Computed values

ordered Hg0.25Cd0.75Te [P-4m2] was studied in r2SCAN+rVV10 and r2SCAN, where its highest electromechanical coupling k² in the thickness-shear mode equals 0.4 %, its maximum effective transverse piezoelectric stress constant of a clamped thin film equals 0.10 C/m² and its maximum energy harvesting figure of merit equals 0.1 GPa.
SiO2 [Cc] was studied in r2SCAN meta-GGA, where its shortest Si–O bond length equals 1.60 Å.